Calculated properties

We ran HISS on the (1 1 0) surface of CdHgS$_{2}$ (I$\bar{4}$2d) (8.3 Å thick) (remark: doubtful: it includes the strain energy of another functional's geometry) and found that its γ$_{surf}$ is 0.33 J m⁻².

When the (11$\bar{2}$0) surface of IrCo$_{7}$ (R$\bar{3}$m) (5.1 Å thick) is calculated with DFT-PBEsol, the γ$_{surf}$ is 2.79 J m⁻².